* Sr₃SnI₂ (space group #12), temperature: 900, bands: hse06, carriers: electrons, doping: 19: AMSET without the carriers' screening of phonons (r2SCAN's bands fitted to HSE06's, with spin-orbit coupling) AMSET-calculated electron mobility μe at 900 K 15 cm²/(V s), electron mobility μe at 900 K along the second-highest-mobility axis (AMSET) 14 cm²/(V s), Fröhlich scattering fraction for electrons in the impurity-free crystal at 900 K 95 %, 1/τ_POP (electrons, pure crystal, 900 K) 264.4 per ps, μn from AMSET at 900 K and 10¹⁹ electrons/cm³ 14 cm²/(V s), electrical conductivity σ calculated with AMSET for 10¹⁹ cm⁻³ electron doping at 900 K 24 S/cm
* Os₂TiAl (space group #123), (210) face: r²SCAN E_vac − EF 4.41 eV